DFT results

According to LDA, the (100) surface of CaScTiPt2 (space group I-4m2) (6.6 Å film) has a workfunction of 3.86 eV.